PBE+D3(BJ) predicts that alpha-MgCl2 (R-3m) (+1.2% biaxial strain in the (0001) plane) has a lowest Γ-point phonon frequency excluding acoustic modes (imaginary reported as negative) of 155.3 cm^-1.
PBE gives TaAlCSi (R3m) (on the lattice of ZrAlCSi) a near-Fermi-level density of states (DOS, window half-width ≈ 0.2 eV) of 0.332 states/eV per atom and an average Fermi velocity of 5.757 10⁵ m/s.
PBE predicts that BaPbTiSnO6 (P42/mmc) (-2.4% uniaxial strain along [001]) (remark: doubtful) has a harmonic mean of the directional hole effective masses of 1.780 mₑ.
PBEsol gives YIn4N5 (I4/m) (+1.5% biaxial strain in the (001) plane) a cell volume per atom of 13.2 Å^3/atom.
r2SCAN gives B6N5P (Cm) (+2% biaxial strain in the (010) plane) an electron effective mass m* of 0.47 mₑ.
PBEsol gives W3MnCo4P4 (Pm) a lattice parameter a of 5.793 angstrom, a unit cell dimension b of 3.617 angstrom, a lattice constant c of 6.649 angstrom, a density ρ of 11.51 g/cc, a mean nearest-neighbor separation of 2.250 angstrom and an angle β between the conventional lattice vectors a and c of 90.16 °.
PBEsol predicts that RbCoPBr (Cc) has a mean distance d_avg of the 2 nearest atoms from the Co site of 2.120 angstrom.
PBE gives LiBeAs (P63/mmc) an elastic stiffness constant C33 of 44.96 GPa, an elastic stiffness constant C44 of 17.44 GPa, a Voigt-Reuss-Hill Poisson ratio ν_VRH of 0.208, an aggregate compressional wave velocity V_P of 5.475 km/s, a polycrystalline shear wave velocity of 3.323 km/s and a Debye characteristic temperature from elastic data of 436.9 K.